Computed values

* a-HfO$_2$ with 6.7 F/nm², etch step *HfF4 + *O + HF(g) + H2O(g) → *HfF4-F + *O-H + H2O(g) (HF splitting its H-F bond over HfF4 and O, with H2O as the proton's relay), at a site where one Hf atom starts bonded to O at 1.96, O at 2.03, O at 2.03, F at 2.16, F at 2.18, F at 2.25, F at 2.43 Å, 1.19 nm² cell: r2SCAN+rVV10 (remark: one patch of a glass that a learned potential made; one site of one small amorphous model; the saddle covers only a later part of the step; the surface is metastable, as it has a lower form) Hf-F distance at the transition state (a bond that the reaction forms) 1.97 Å, O-H distance at the transition state (a bond that the reaction forms, shorter of two) 1.00 Å, O-H distance at the transition state (a bond that the reaction forms, longer of two) 2.06 Å, F-H distance at the transition state (a bond that the reaction breaks) 1.64 Å, O-H distance at the transition state (a bond that the reaction breaks) 0.99 Å, lower bound on the transition state's imaginary frequency 124 cm-1